formula & symmetry & case & theory & remark & result \\
\hline
trigonal CaBeAsH & P3m1 & - & HSEsol & - & me* 0.50 m0 \\
tetragonal LuInOSe2 & P4/nmm & - & DFT (r2SCAN) & - & average volume per atom 20.7 Å³/atom \\
tetragonal Ga7N5P2 & I-4m2 & uniaxially strained by -1% along [001] & DFT (r2SCAN) & - & electronic density of states near the Fermi level (within about 0.4 eV) 0.062 states/eV per atom; strain energy 0.617 meV atom⁻¹; uniaxial tensile stress (negative in compression) -1.248 GPa \\
orthopyroxene magnesium metagermanate & - & (001)-plane biaxial strain: -0.75% & DFT (r2SCAN) & doubtful & hole conductivity effective mass (directional harmonic mean) 6.379 m0 \\
hexagonal UZnGa & P6_3/mmc & - & PBEsol+D3(BJ)-ATM & - & computed bandgap energy 0.00 eV \\
tetragonal PuGa & I4/mmm & - & DFT-PBEsol & - & formation energy from the elements -0.52 eV atom⁻¹ \\
Mn2CoAl3 & P4/mmm & - & PET-OMat-S (machine-learned potential) & - & average volume per atom 12.7 Å³/atom \\
CaMnO2 & P4/mmm & spins parallel & DFT-PBEsol & - & average volume per atom 11.6 Å³/atom \\